{"formula": "Cs2LiV3F12", "sg": "R-3, No. 148", "xc": "r2SCAN+U", "bulk over shear modulus": 1.81, "longitudinal sound speed [km/s]": 4.53, "transverse sound speed [km/s]": 2.55, "mean sound speed [km/s]": 2.84, "Debye temperature [K]": 339, "minimum lattice thermal conductivity [W/(m K)]": 0.86}
{"formula": "ordered UGa1.5Al0.5", "sg": "P63/mmc, No. 194", "xc": "r2SCAN", "mean Bader basin volume (U) [Å³]": 22.0, "mean Bader basin volume (Ga) [Å³]": 19.6, "mean Bader basin volume (Al) [Å³]": 11.9}
{"formula": "CsKCd2BiSb", "sg": "P3m1, No. 156", "xc": "r2SCAN+rVV10", "mean Bader basin volume (Cs) [Å³]": 42.3, "mean Bader basin volume (K) [Å³]": 22.7, "mean Bader basin volume (Cd) [Å³]": 31.0, "mean Bader basin volume (Bi) [Å³]": 49.7, "mean Bader basin volume (Sb) [Å³]": 48.6}
{"formula": "Ti3Ir2Pd", "sg": "P4/mmm, No. 123", "xc": "r2SCAN", "net magnetic moment [μB/atom]": 0.2}
{"formula": "BiIn3Te4", "sg": "Immm, No. 71", "xc": "r2SCAN+rVV10", "elastic constant (C44) [GPa]": 10.3, "elastic constant (C55) [GPa]": 10.5, "elastic constant (C66) [GPa]": 11.1}
{"formula": "(Br3)(AsF6)", "sg": "P-1, No. 2", "xc": "r2SCAN+rVV10", "nearest neighbours (As–F) [Å]": 1.72, "nearest neighbours (Br–Br) [Å]": 2.30}
{"formula": "Nd2Co2Al", "sg": "Immm", "xc": "r2SCAN", "net moment without 4f moments [μB per formula unit]": 2.35, "magnetisation without 4f moments [T]": 0.27, "spin polarisation at Fermi level percent without 4f moments": -9}
{"formula": "Sc5Ag", "sg": "Cm, No. 8", "xc": "r2SCAN", "states at the Fermi level per eV per atom of its element (Sc 3d)": 0.71, "states at the Fermi level per eV per atom of its element (Ag 4d)": 0.040}